Q: What does PBEsol give for Ru at the Σ3 (111)[1-10] symmetric tilt grain boundary in bcc W (1.44 solute atoms per nm²) (remark: the same calculation in r2SCAN missed its lab check)?
A: The segregation energy at the most stable site, relative to the most stable site in bulk W (negative = bound) is -1.47 eV.

Task: estimate the HSE06 result for an Al(Y)-V(O) pair in cubic O₃Y₂ in Ia3̄ (most stable geometry for each charge state) (remark: the supercell may bias an open shell's anisotropy; not checked against measurements).
Answer: change in charged-state formation energy at EF = VBM, q = +1, hydrostatic ΔV/V = -1.5% -205 meV, change in charged-state formation energy at EF = VBM, q = +1, hydrostatic ΔV/V = +1.5% 185 meV, change in defect formation energy at -2% biaxial strain in the (001) plane, most favorable orientation, charge state +1, Fermi level at the VBM -300 meV, change in defect formation energy at +2% biaxial strain in the (001) plane, most favorable orientation, charge state +1, Fermi level at the VBM 258 meV, ΔE_form (-1% strain, uniaxial stress ∥ [110], q = +1, EF at VBM, most stable orientation) -71 meV and ΔE_form (+1% strain, uniaxial stress ∥ [110], q = +1, EF at VBM, most stable orientation) 32 meV